First-principles data

Crystal  Space group  Case  Method  Remark  Result
CH2CHCH2 adlayer on the Co/Si-terminated CoSi(100) surface  -  periodic surface cell of 1.17 square nanometres  r2SCAN+rVV10//rev-vdW-DF2  not checked against measurements; lies above a mixture of thinner and denser layers in rev-vdW-DF2; the slab's lower magnetic state isn't used  mean formation energy per adsorbate (6.0 per nm², against CH4(g) and H2(g)) 3.09 eV
fluorinated α-Al2O3 (0001) surface with an F coverage of 15.3 nm⁻²  -  reaction Al* + 3 F* + Ga(NMe2)3(g) → Al vacancy + AlF2(NMe2)(g) + GaF(NMe2)2(g) at a top Al atom (originally bonded to 3 O and 3 F), in-plane supercell area: 1.37 nm2  r2SCAN+rVV10  this method missed its lab check on which materials etch  overall reaction energy per atom removed 5.01 eV
amorphous indium-gallium oxide (1:2 In:Ga)  -  O atom (bonded to 1 In and 2 Ga; 3.13 Å from the defect) at an O vacancy (charge 0; the missing O was bonded to 1 In and 2 Ga; nearest metals Ga at 1.6 Å, Ga at 1.7 Å, In at 2.2 Å, In at 3.3 Å and Ga at 3.5 Å)  HSE06 on r2SCAN geometries  such values missed their lab check; a learned potential made the glass  quadrupole coupling C_Q of ¹⁷O 4.78 MHz
gaseous InCpMe2  -  name: (cyclopentadienyl)dimethylindium  binary-encounter-Bethe (BEB) theory on Hartree-Fock orbitals with an ωB97M-V threshold  not checked against measurements  total electron-impact ionization cross section at 8 eV 0.00335 Å²; total electron-impact ionization cross section at 10 eV 0.971 Å²; total electron-impact ionization cross section at 12 eV 2.13 Å²; total electron-impact ionization cross section at 15 eV 4.11 Å²; total electron-impact ionization cross section at 20 eV 8.62 Å²; total electron-impact ionization cross section at 30 eV 15.0 Å²
gas-phase dissociation HfCl3(StBu) → HfCl2(StBu) + Cl  -  -  B2GP-PLYP-D3(BJ)//ωB97X-D3(BJ)  not checked against measurements  bond dissociation energy at 0 K 5.36 eV
polar orthorhombic (Pca21) ZrO2 with Y on 12.5% of the cation sites, Ge on 6.25% of the cation sites and compensating vacancies on 3.12% of the O sites  -  stress-free, one quasi-random Zr26Y4Ge2O62 cell, single domain, axis 1 the long one and 3 along the polarization as counted from fluorite  r2SCAN+rVV10  not checked against measurements; the polar phase is strongly distorted  piezoelectric constant d31 8.2 pm/V; piezoelectric constant d32 -3.7 pm/V; piezoelectric constant d15 3.0 pm/V; piezoelectric constant d24 16.6 pm/V
gas-phase reaction SiH3(NEt2) + H2O → SiH2(NEt2)(OH) + H2  -  -  r2SCAN-D4//PBE0-D3(BJ)  not checked against measurements; the barrier from the reactants' complex may be much higher  activation enthalpy at 298 K (one step, from separated reactants) 107.8 kJ/mol
a-InGaZnO4 obtained at a quenching rate of 3 K ps⁻¹  -  O atom (bonded to 1 In, 1 Ga and 1 Zn; to 1 In, 2 Ga and 1 Zn without the defect; 1.85 Å from the defect) at interstitial H (charge +1; as a hydroxyl; nearest metals Ga at 2.3 Å, Ga at 2.7 Å, In at 2.8 Å, Zn at 2.9 Å and In at 3.0 Å)  r2SCAN  not checked against measurements; a learned potential made the glass; includes a lasting rearrangement of the glass; without the cell's charged background, about 0.2 eV higher per unit of positive charge; with the core hole its sign may differ  initial-state O 1s binding-energy shift (relative to its element's mean in the defect-free film) -0.64 eV; initial-state O 1s binding-energy shift (relative to the same atom without the defect) -0.75 eV
Ru(dmbd)(CO)3 adsorbed on Al-terminated RuAl(100) precovered with 4.3 C2H5 per nm²  -  1.61 nm² cell, dmbd: 2,3-dimethylbutadiene  rev-vdW-DF2  -  net Bader charge on the adsorbate -0.04 e; work function change on adsorption -0.29 eV; highest harmonic wavenumber of the adsorbate 3112 cm-1
amorphous Cu50Zr50 with one added Mo atom  -  optimized from starting points in the largest free-volume pockets, avg. over sites  RPBE on r2SCAN geometries  the same calculation in r2SCAN missed its lab check; a learned potential made the glass; single hops understate the barrier to diffusion  barrier of the easiest single hop 0.92 eV
amorphous SiOₓ with x = 1.75 (modelled as Si40O70)  -  reaction Si-Si + H2O → Si-OH + H-Si of one molecule with one Si-Si bond, at one 2.29 Å bond picked for a low transition state and as typical, with the attacked Si bonded to 3 O and 1 Si, and the leaving Si to 3 O and 1 Si at angles of 100°, 109° and 120° to the bond  PBE0-D3(BJ) on r2SCAN+rVV10 geometries  the same calculation in r2SCAN+rVV10 missed its lab check on reaction energies; the glass is a bond-switching model  reaction energy (from the free gas and the empty glass, negative if favourable) 0.34 eV
hexagonal La2O3  -  interstitial C atom  r2SCAN  the spin is unsure; a lower state may be missing  unpaired electrons (charge +4) 0.0; unpaired electrons (charge 0) 2; unpaired electrons (charge -1) 1; unpaired electrons (charge -2) 0.0; local moment on the C atom (charge 0, in its PAW sphere) 0.62 μB; local moment on the C atom (charge -1, in its PAW sphere) 0.31 μB
gas-phase dissociative ionization e⁻ + NC4H8 → C4H7N (SMILES C1=NCCC1) + H⁺ + 2 e⁻  -  parent molecule: the neutral radical of the pyrrolidino ligand  r2SCAN-D4//ωB97X-D3(BJ)  not checked against measurements  thermochemical threshold energy at 0 K 15.07 eV
near-interface Ge2O≡Ge• center with added H in Al2O3/Ge(001)  -  0.2 Å into the germanium from its lower (001) interface with Al2O3 (interface 2)  HSE06  one site in one model; a lower structure may be missing; not checked against measurements  binding energy (positive if bound) relative to a free H atom (charge 0 before and after) 2.88 eV; binding energy (positive if bound) relative to a free H atom (Fermi level at the VBM of Ge) 2.53 eV; binding energy (positive if bound) relative to a free H atom (Fermi level at mid-gap of Ge) 2.70 eV; binding energy (positive if bound) relative to a free H atom (Fermi level at the CBM of Ge) 2.37 eV
Zr4Al3  P6/mmm, hexagonal  0.2 at% Zr above stoichiometry  PBEsol + dilute-defect thermodynamics  the same calculation in r2SCAN missed its lab check on diffusion in compounds  effective activation energy at 300 °C of diffusion by the Al vacancy, formation plus migration (in the basal plane) 2.28 eV; effective activation energy at 300 °C of diffusion by the Zr antisite-vacancy pair, formation plus migration (in the basal plane) 2.34 eV; effective activation energy at 300 °C of diffusion by the divacancy, formation plus migration (in the basal plane) 5.37 eV
La4CoCd  F-43m, cubic  r2SCAN-optimized geometry  r2SCAN with spin–orbit coupling  -  mean Fermi velocity 1.72 ×10⁵ m/s
gas-phase reaction SnH3(OEt) → SnH2(OEt) + H  -  -  a collision-limit estimate on CCSD(T)//PBE0-D3(BJ)  not checked against measurements  log10 of an upper bound on the high-pressure rate constant in s⁻¹ (200 °C) -17.7; log10 of an upper bound on the high-pressure rate constant in s⁻¹ (300 °C) -11.6; log10 of an upper bound on the high-pressure rate constant in s⁻¹ (400 °C) -7.3
SiO2  P3121, trigonal  α-quartz phase, strained along the (10-10) normal, zero transverse strain  r2SCAN  -  volume change (at 15% tensile strain) 15.0 %; volume change (at 18% tensile strain) 18.0 %; volume change (at 21% tensile strain) 21.0 %; volume change (at 21.8% tensile strain) 21.7 %; volume change (at 22.5% tensile strain) 22.5 %; volume change (at 24% tensile strain) 24.0 %
second transition state in the aqueous cleavage of the Si-O bond of Si(C2H5)(OH)2-OSiH3 (a cluster model of a low-k film or a silane's monolayer) by HF with H3O⁺  -  3 further explicit waters, etchant at 1 mol/L, its parts already together, associative path; at this point: H transfer  B3LYP-D4/C-PCM  -  Si-O distance (bond to the leaving group) 1.849 Å; magnitude of the imaginary frequency 559 cm-1
vacancy-compensated Sm-doped Pca2₁ ZrO2, Sm on 12.5% of cation sites and vacancies on 3.12% of O sites  -  fully relaxed, single Zr28Sm4O62 SQS  PBEsol  a more distorted form of the stress-free polar phase is lower  mean static permittivity (at fixed strain) 28.7; static permittivity along the long axis a (at fixed strain) 22.1; static permittivity along b (at fixed strain) 28.6; static permittivity along the polar axis c (at fixed strain) 35.2
vacancy-compensated Mg-doped Pca2₁ HfO2, Mg on 3.12% of cation sites and vacancies on 1.56% of O sites  -  biaxially strained (-2%) (001) film, single Hf31MgO63 SQS, coherent polarization reversal, O-crossing path through Pbcm (cation planes traversed)  HSE06 on r2SCAN+rVV10 geometries  -  theoretical band gap (at the transition state) 5.14 eV
Si(100)-2×1 surface saturated with H–Si–Si–OH dimers, all oriented the same way within a row  -  O atom (in C3H7O; bonded to C, and to Si of the surface) of reacted acetone (turned into C3H7O (with H from the slab, on Si)), adsorbate coverage of 0.85 per nm²  r2SCAN ΔSCF on r2SCAN+rVV10 geometries  not checked against measurements; other products may be lower  core-level O 1s binding-energy shift (relative to O bonded to C in gaseous acetone) -1.97 eV; initial-state part of the O 1s shift (relative to O bonded to C in gaseous acetone) 0.38 eV; final-state (screening) part of the O 1s shift (relative to O bonded to C in gaseous acetone) -2.35 eV
gas-phase dissociation GeCl3(OtBu)⁺ → GeCl2(OtBu) + Cl⁺  -  -  ωB97M-V//ωB97X-D3(BJ)  not checked against measurements; the ion is at best metastable  dissociation energy at 0 K 7.17 eV
amorphous HfO2 with 6.7 OH per nm²  -  reaction [C4H4N]* + HfCp(NMe2)3 → NMe2* + [C4H4N]Hf(C5H5)(NMe2)2 (HfCp(NMe2)3 = (cyclopentadienyl)tris(dimethylamido)hafnium) at a full inhibitor layer of pyrrole (bound by pyrrole + OH* → C4H4N* + H2O; 3.3 per nm²), 1.19 nm² cell  ωB97M-V//r2SCAN+rVV10  not checked against measurements; one patch of a glass that a learned potential made  reaction energy (from the separated reactants to the adsorbed products) -1.23 eV; reaction energy (from the separated reactants to the separated products) 0.11 eV